Simulation summary

- Ru at the bcc W Σ5 (210)[001] symmetric tilt GB, 0.90 nm² per solute atom: r²SCAN (remark: only its sign was checked against measurements) Rice-Wang embrittlement energy per solute atom, signed negative for embrittlers and positive for cohesion enhancers, solute at its lowest-energy site on either fracture surface -0.36 eV, change in the Griffith work of interfacial separation due to the solute (most stable site on either fracture surface) -0.06 J/m²
- Cr at the Σ19 (116)[1-10] symmetric tilt grain boundary in bcc Mo, one solute atom per 0.61 nm²: RPBE (remark: only its sign in r2SCAN was checked against measurements) Rice-Wang embrittlement energy per solute atom, signed negative for embrittlers and positive for cohesion enhancers, solute at its lowest-energy site on either fracture surface 0.37 eV
- Ag atom at the coherent Ir/Ru interface with Ir(111) ∥ Ru(0001), interfacial solute density of one atom per 0.77 nm², 1:1 surface cells in coincidence at 0°, ruthenium layer strained by 0.5% and 0.5%: RPBE (remark: the same calculation in r2SCAN missed its lab check; an idealized interface, with no sites tried inside the Ru; the conductor would break within itself first) Rice-Wang change in work of separation per solute atom, solute on the Ir fracture surface (negative if embrittling) -1.54 eV
- interfacial Pd in the Ru(0001)/Ti-TiN(111) coincidence interface (Ti-terminated TiN), area per solute 1.01 nm², supercell with 16:13 surface cells, rotation angle 13.9°, in-plane strains in TiN of 0.3% and 0.3%: r²SCAN (remark: this method missed its lab check; an idealized interface, with no sites tried inside the TiN; the conductor would break within itself first) Rice-Wang embrittlement energy per solute atom, signed negative for embrittlers and positive for cohesion enhancers, solute ending up on the TiN fracture surface -0.70 eV, change in ideal work of separation per unit area on solute segregation, solute remaining on the TiN surface -0.11 J/m²
- substitutional C on a Si site at the C54 TiSi2(001)/Ti-terminated TiN(111) coincidence interface, interfacial area of 1.38 nm² per solute, 7:19 surface-cell matching, rotated 4.2°, strains of -3.1% and -3.6% applied to TiN, a the shortest and c the longest lattice axis: r²SCAN (remark: this method missed its lab check; an idealized interface, with no sites tried inside the TiN; may not be fully relaxed; the host has moments that may be an artifact; the interface was relaxed in a higher electronic state; the fracture surfaces are metastable; the conductor would break within itself first) Rice-Wang embrittlement energy per solute atom, signed negative for embrittlers and positive for cohesion enhancers, solute ending up on the TiSi2 fracture surface -0.73 eV, change in ideal work of separation per unit area on solute segregation, solute remaining on the TiSi2 surface -0.08 J/m²
- W substitution for Si at the Σ11 (113)[1-10] symmetric tilt GB in fluorite NiSi2, 0.72 nm² per solute atom: GGA-PBEsol (remark: not checked against measurements; the cut leaves faces that lie above the crystal's plain ones) Rice-Wang embrittlement energy per solute atom, signed negative for embrittlers and positive for cohesion enhancers, solute at its lowest-energy site on either fracture surface 1.18 eV
- manganese on the aluminum sublattice at the (113)[1-10] symmetric tilt CSL boundary (Σ = 11) in the L1_2 phase of Al3Sc, 1.11 nm² per solute atom: GGA-PBEsol (remark: not checked against measurements) solute-induced change in the work of separation per solute atom in the Rice-Wang model, solute staying where cleavage leaves it (negative = embrittling) 0.88 eV
- Sb substituting for Si at the coincidence interface of Si-terminated NiSi2(111) with N-terminated TiN(111), one solute atom per 0.88 nm², matched at 7:12 surface cells, rotated by 10.9°, TiN strained by -2.8% and -2.8%: RPBE (remark: the same calculation in r2SCAN missed its lab check; an idealized interface, with no sites tried inside the TiN; the fracture surfaces are metastable; the conductor would break within itself first) Rice-Wang embrittlement energy per solute atom, signed negative for embrittlers and positive for cohesion enhancers, solute ending up on the TiN fracture surface -1.54 eV
- As atom replacing Si at the coincident-lattice interface between tetragonal MoSi2(110) and the O-terminated (0001) face of α-quartz SiO2, area per solute 1.59 nm², supercell with 9:7 surface cells, rotation angle 19°, in-plane strains in SiO2 of 4.4% and 4%: RPBE (remark: the same calculation in r2SCAN missed its lab check; an idealized interface, with no sites tried inside the SiO2; the partner has distorted; the conductor would break within itself first; the fracture surfaces are metastable; the bare oxygen-rich face may have a lower form) Rice-Wang embrittlement energy per solute atom, signed negative for embrittlers and positive for cohesion enhancers, solute ending up on the MoSi2 fracture surface -1.39 eV
- As substituting for Si at the coincidence interface of Si-terminated CoSi2(111) with bcc Ta(110), one solute atom per 1.22 nm², matched at 5:8 surface cells, rotated by 24.7°, Ta strained by 0.5% and -1.5%: GGA-PBEsol (remark: the same calculation in r2SCAN missed its lab check; an idealized interface, with no sites tried inside the Ta; the conductor would break within itself first) Rice-Wang embrittlement energy per solute atom, signed negative for embrittlers and positive for cohesion enhancers, solute ending up on the CoSi2 fracture surface -1.06 eV
- substitutional B on the Si site at the Si-terminated NiSi2(111)/Ta-terminated WC-type TaN(0001) coincidence interface, area per solute 0.88 nm², supercell with 7:12 surface cells, rotation angle 10.9°, in-plane strains in TaN of -1% and -1%: RPBE (remark: the same calculation in r2SCAN missed its lab check; an idealized interface, with no sites tried inside the TaN; the conductor would break within itself first) Rice-Wang embrittlement energy per solute atom, signed negative for embrittlers and positive for cohesion enhancers, solute ending up on the TaN fracture surface 0.17 eV
- fcc Cu Σ3(111)[1-10] symmetrical tilt grain boundary with Ir solute, 0.66 nm² per solute atom: RPBE (remark: only its sign in r2SCAN was checked against measurements) Rice-Wang embrittlement energy per solute atom, signed negative for embrittlers and positive for cohesion enhancers, solute at its lowest-energy site on either fracture surface 0.11 eV
- fcc Ir Σ3(112)[1-10] symmetrical tilt grain boundary with Nb solute, 0.72 nm² per solute atom: GGA-PBEsol (remark: only its sign in r2SCAN was checked against measurements) Rice-Wang embrittlement energy per solute atom, signed negative for embrittlers and positive for cohesion enhancers, solute at its lowest-energy site on either fracture surface -0.34 eV
- Mo_Si substitutional defect at the Σ5 (310)[001] symmetric tilt GB in CoSi2 (fluorite), 0.89 nm² per solute atom: r²SCAN (remark: not checked against measurements; the fracture surfaces are metastable; the host has moments that may be an artifact) solute-induced change in the work of separation per solute atom in the Rice-Wang model, solute staying where cleavage leaves it (negative = embrittling) 0.63 eV, change in the Griffith work of interfacial separation due to the solute (solute left at the site where cleavage finds it) 0.11 J/m², free-surface segregation energy ΔE_seg^FS in CoSi2, relative to the solute on a substitutional bulk site, with the solute where cleavage leaves it (negative = segregation favored) -0.27 eV
- Ni_Cu at the Al-terminated θ-CuAl2(001)/O-terminated α-quartz SiO2(0001) coincidence interface, area per solute 1.08 nm², supercell with 3:5 surface cells, rotation angle 15°, in-plane strains in SiO2 of 3.5% and -0.4%: r²SCAN (remark: this method missed its lab check; an idealized interface, with no sites tried inside the SiO2; the partner has distorted; the conductor would break within itself first; the fracture surfaces are metastable; the bare oxygen-rich face may have a lower form) Rice-Wang embrittlement energy per solute atom, signed negative for embrittlers and positive for cohesion enhancers, solute ending up on the CuAl2 fracture surface 0.16 eV, change in ideal work of separation per unit area on solute segregation, solute remaining on the CuAl2 surface 0.02 J/m²
- Ru at the coincidence interface of Cu(111) with two sheets of 2H-MoS2, area per solute 1.04 nm², supercell with 19:12 surface cells, rotation angle 6.6°, in-plane strains in MoS2 of -0.2% and -0.2%: rev-vdW-DF2 (remark: the same calculation in r2SCAN missed its lab check; an idealized interface, with no sites tried inside the MoS2) Rice-Wang change in work of separation per solute atom, solute on the Cu fracture surface (negative if embrittling) 0.42 eV
- Mn substituting for Si at the coincidence interface of C54 TiSi2(001) with Ru(0001), one solute atom per 0.79 nm², matched at 1:3 surface cells, rotated by 29.9°, Ru strained by 2% and 1.4%, with a the shortest axis and c the longest: RPBE (remark: the same calculation in r2SCAN missed its lab check; an idealized interface, with no sites tried inside the Ru; the conductor would break within itself first) Rice-Wang change in work of separation per solute atom, solute on the Ru fracture surface (negative if embrittling) 0.19 eV
- Sc at the coincidence interface of Mo(001) with TiN(001), one solute atom per 0.79 nm², matched at 8:9 surface cells, rotated by 45°, TiN strained by -0.7% and -0.7%: r²SCAN (remark: this method missed its lab check; an idealized interface, with no sites tried inside the TiN) Rice-Wang change in work of separation per solute atom, solute on the Mo fracture surface (negative if embrittling) -0.43 eV, W_sep(segregated) − W_sep(clean), solute on the Mo free surface -0.09 J/m²
- Ni atom at the Cu/Ta2N coincidence interface with Cu(111) parallel to Ta-terminated trigonal Ta2N(0001), area per solute 0.72 nm², supercell with 13:9 surface cells, rotation angle 13.9°, in-plane strains in Ta2N of -1.2% and -1.2%: RPBE (remark: the same calculation in r2SCAN missed its lab check; an idealized interface, with no sites tried inside the Ta2N; the conductor would break within itself first) Rice-Wang change in work of separation per solute atom, solute on the Cu fracture surface (negative if embrittling) 0.25 eV
- interstitial F at the coincidence interface of tetragonal MoSi2(110) with two sheets of graphene, one solute atom per 0.71 nm², matched at 4:13 surface cells, rotated by 13.9°, graphene strained by 2.1% and 1.8%: r²SCAN+rVV10 (remark: the same calculation in r2SCAN missed its lab check; an idealized interface, with no sites tried inside the graphene) W_sep(with solute) − W_sep(clean) per solute atom (Rice-Wang, solute on the graphene fracture surface) 2.43 eV, change in the ideal work of adhesion per unit area, solute on the graphene fracture surface 0.55 J/m²
- Hf-doped Σ5 (001) twist grain boundary in fcc Rh, 0.72 nm² per solute atom: GGA-PBEsol (remark: only its sign in r2SCAN was checked against measurements) solute-induced change in the work of separation per solute atom in the Rice-Wang model, solute staying where cleavage leaves it (negative = embrittling) 0.26 eV
- chlorine at the coincidence interface joining Ru(0001) to a graphene bilayer, one solute atom in 0.82 nm², cells matched 13:16 at the surfaces, in-plane twist 13.9°, graphene strains -1% and -1%: r²SCAN+rVV10 (remark: the same calculation in r2SCAN missed its lab check; an idealized interface, with no sites tried inside the graphene) Rice-Wang change in work of separation per solute atom, solute on the Ru fracture surface (negative if embrittling) -3.37 eV, W_sep(segregated) − W_sep(clean), solute on the Ru free surface -0.66 J/m²
- Ti substituting for Si at the coincidence interface of tetragonal MoSi2(110) with β-Si3N4(0001), one solute atom per 0.53 nm², matched at 3:1 surface cells, rotated by 29.9°, Si3N4 strained by 3.1% and 2.8%: RPBE (remark: the same calculation in r2SCAN missed its lab check; an idealized interface, with no sites tried inside the Si3N4; the fracture surfaces are metastable; includes a transfer of charge that parted faces wouldn't have) Rice-Wang embrittlement energy per solute atom, signed negative for embrittlers and positive for cohesion enhancers, solute ending up on the Si3N4 fracture surface 0.91 eV
- Ca solute at the Cu(111)∥bcc-Ta(110) CSL interface, interfacial solute density of one atom per 0.78 nm², 14:10 surface cells in coincidence at 10.2°, tantalum layer strained by 3.1% and -2.7%: RPBE (remark: the same calculation in r2SCAN missed its lab check; an idealized interface, with no sites tried inside the Ta; the conductor would break within itself first) Rice-Wang change in work of separation per solute atom, solute on the Cu fracture surface (negative if embrittling) -1.30 eV
- Al substituting for Ni at the (111) twin boundary in MnP-type NiSi, one solute atom per 1.14 nm²: GGA-PBEsol (remark: not checked against measurements; the cut leaves faces that lie above the crystal's plain ones) Rice-Wang embrittlement energy per solute atom, signed negative for embrittlers and positive for cohesion enhancers, solute at its lowest-energy site on either fracture surface -1.01 eV
- Ti on the Mo site at the (103)[010] symmetric tilt grain boundary in C11b MoSi2, 0.99 nm² per solute atom: RPBE (remark: not checked against measurements) Rice-Wang embrittlement energy per solute atom, signed negative for embrittlers and positive for cohesion enhancers, solute at its lowest-energy site on either fracture surface -0.51 eV
- Cu on the Co site at the CSL interface between Si-terminated CoSi2(111) and Ru(0001), interfacial solute density of one atom per 0.86 nm², 7:13 surface cells in coincidence at 5.2°, ruthenium layer strained by 2% and 2%: GGA-PBEsol (remark: the same calculation in r2SCAN missed its lab check; an idealized interface, with no sites tried inside the Ru; the conductor would break within itself first) Rice-Wang change in work of separation per solute atom, solute on the Ru fracture surface (negative if embrittling) 1.23 eV
- Mn substituting for Si at the coincidence interface of C54 TiSi2(001) with Ta-terminated WC-type TaN(0001), one solute atom per 1.38 nm², matched at 7:19 surface cells, rotated by 4.2°, TaN strained by -1.2% and -1.8%, with a the shortest axis and c the longest: r²SCAN (remark: this method missed its lab check; an idealized interface, with no sites tried inside the TaN; may depend strongly on the coverage; the host has moments that may be an artifact; the conductor would break within itself first) Rice-Wang embrittlement energy per solute atom, signed negative for embrittlers and positive for cohesion enhancers, solute ending up on the TaN fracture surface 0.60 eV, change in ideal work of separation per unit area on solute segregation, solute remaining on the TaN surface 0.07 J/m²
- Pd at the (10-11)[1-210] symmetric tilt grain boundary of hcp Ru, 0.66 nm² per solute atom: GGA-PBEsol (remark: only its sign in r2SCAN was checked against measurements) Rice-Wang embrittlement energy per solute atom, signed negative for embrittlers and positive for cohesion enhancers, solute at its lowest-energy site on either fracture surface -0.98 eV
- Sn_Ni substitutional defect at the coincidence interface between NiAl(110) and O-terminated SiO2(0001) (α-quartz), area per solute 1.74 nm², supercell with 15:8 surface cells, rotation angle 30°, in-plane strains in SiO2 of 2.9% and 0.8%: GGA-PBEsol (remark: the same calculation in r2SCAN missed its lab check; an idealized interface, with no sites tried inside the SiO2; the partner has distorted; the conductor would break within itself first; the fracture surfaces are metastable; the bare oxygen-rich face may have a lower form) Rice-Wang embrittlement energy per solute atom, signed negative for embrittlers and positive for cohesion enhancers, solute ending up on the NiAl fracture surface -0.70 eV
- N solute at the Rh(111)∥bcc-Ta(110) CSL interface, interfacial solute density of one atom per 0.75 nm², 6:5 surface cells in coincidence at 19.5°, tantalum layer strained by -0.4% and -2.4%: GGA-PBEsol (remark: the same calculation in r2SCAN missed its lab check; an idealized interface, with no sites tried inside the Ta; the conductor would break within itself first) Rice-Wang change in work of separation per solute atom, solute on the Rh fracture surface (negative if embrittling) 1.32 eV
- Mn segregant at the N-terminated Rh(111)/TiN(111) coincidence interface, area per solute 1.00 nm², supercell with 16:13 surface cells, rotation angle 13.9°, in-plane strains in TiN of -0.4% and -0.4%: RPBE (remark: the same calculation in r2SCAN missed its lab check; an idealized interface, with no sites tried inside the TiN) Rice-Wang change in work of separation per solute atom, solute on the Rh fracture surface (negative if embrittling) 0.42 eV